DFT results

1. tetragonal NbRb₂O₃F in I4mm, (100) surface, 4.0 Å thick film: SevenNet-0 (machine-learned potential) γ_surf 0.39 J m-2
2. Mn2Fe in C2/c, (001) surface, 9.8 Å film: LDA E_vac − EF 5.25 eV
3. tetragonal Pd₂CoFeAs₂ in P-4m2: AM05 computed bandgap energy 0.00 eV
4. monoclinic Sn₂Ge₂Si₉C in Cm: GGA-PBEsol volume per atom 20.1 Å³ per atom
5. rhombohedral ZrHfGe₂ in R-3m: AM05 near-Fermi-level density of states (DOS, window half-width ≈ 0.4 eV) 0.290 states/eV per atom
6. monoclinic NiCu₁₁Hf₄ in Cm: HSE06 computed bandgap energy 0.00 eV
7. trigonal Al₃GaP₃As in P3m1, (11-20) surface, 7.8 Å thick film: PET-MAD-S 1.6 (machine-learned potential) γ_surf 0.83 J m-2
8. tetragonal Bi₂NiO₆ in P4₂/mnm: GGA-PBEsol (remark: doubtful) largest single-site spin moment (m_max) 0.818 μ_B
9. tetragonal KCsSe in P4/nmm: r²SCAN bulk modulus B 16 GPa
10. tetragonal Bi₄Ni₄TiZrMg₂ in I-4: PET-OMat-S (machine-learned potential) formation enthalpy -0.29 eV atom⁻¹
11. tetragonal Cu₂PuSi₂ in I4/mmm, substitutional nickel impurity at the copper site (NiCu), on 1 of 10 sublattice sites: GGA-PBEsol (remark: not the ground state) near-Fermi-level density of states (DOS, window half-width ≈ 0.4 eV) 1.415 states/eV per atom, spin polarisation near the Fermi level 78.25 %, total magnetic moment per cell 25.25 μ_B, largest single-site spin moment (m_max) 4.747 μ_B
12. tetragonal Zn₂HgCdSe₄ in P-42m, neutral selenium-site vacancy (VSe), 32 atoms per supercell, pure elements as reference: PET-OMAD-S (machine-learned potential) defect formation enthalpy ΔHf 1.99 eV